[r2SCAN] Pt2GeSi (#51): volume = 15.3 Å³ per atom
[GLLB-SC] SnHfO4 (#65): calculated smallest direct gap = 4.885 eV
[GFN1-xTB (tight binding)] Ge3Si8C (#8), -4.5% uniaxial strain along [100], other dimensions held: density of states within about 0.4 eV of the Fermi level = 0.117 states/eV per atom, energy relative to the unstrained cell = 12.14 meV/atom, uniaxial stress, positive in tension = -4.060 GPa
[LDA] MgSiO3 (#12), +3% biaxial strain in the (100) plane, other dimensions held (remark: doubtful): energy relative to the unstrained cell = 22.51 meV/atom